Calculated properties

With r2SCAN, we obtain for TiNbMo (P3m1, No. 156) a theoretical band gap of 0.00 eV.

Calculations on CsNaBe2O3 (Cm, No. 8) with HSE06 yield a theoretical smallest valence-to-conduction band separation at the same k-point of 4.45 eV.

With PBE, we obtain for NiB2S2 (P-3m1, No. 164) a mean atomic volume of 12.1 Å³ per atom.

With r2SCAN, we obtain for ZrBeB (P-6m2, No. 187) a mean atomic volume of 11.8 Å³ per atom.

Calculations on Cs5BiO5 (Cm, No. 8) with HSE06 yield a theoretical band gap of 2.53 eV.

With r2SCAN, we obtain for NaMnBi (P4/nmm, No. 129) a ρ of 6.05 g/cm^3, an energy above the convex hull of competing phases of -98 meV atom⁻¹ and an E_coh per atom of 2.55 eV atom⁻¹.

Calculations on BaMg2P2 (P-3m1, No. 164) with PBE yield a magnetization M of 0.00 μB/atom.

Calculations on BiRhTe (P213, No. 198) with PBE yield a theoretical band gap of 0.11 eV.

With r2SCAN, we obtain for GdPd6Bi (P4/mmm) a formation energy of -0.54 eV atom⁻¹.

Calculations on HgXe (Pm-3m, No. 221) with r2SCAN+rVV10 yield a mean atomic volume of 46.2 Å³ per atom.

Calculations on Zn(OH)2·H2O (P21, No. 4) with r2SCAN+rVV10 yield a ρ of 3.28 g/cm^3, an energy above the convex hull of competing phases of 32 meV atom⁻¹ and an E_coh per atom of 3.63 eV atom⁻¹.

Calculations on SrTiAs2O6 (R-3, No. 148) with r2SCAN yield a magnetization M of 0.00 μB/atom.

With PBE, we obtain for RbSbB2O6 (Cc) a magnetization M of 0.00 μB/atom.

With r2SCAN, we obtain for L10 CoPt (P4/mmm) a ρ of 15.79 g/cm^3, an energy above the convex hull of competing phases of 3 meV atom⁻¹, an E_coh per atom of 5.34 eV atom⁻¹ and a DOS at E_F of 0.70 per eV per atom. As measured, CoPt (phase not stated) has a density of 15.7 g/cm³ (X-ray density).

With r2SCAN+rVV10, we obtain for La3CI2 (C2/m, No. 12) a magnetization M of 0.00 μB/atom.

Calculations on CaAu2O4 (I41/a, No. 88) with mBJ yield a theoretical difference between the lowest direct gap and the fundamental band gap in mBJ of 0.00 eV.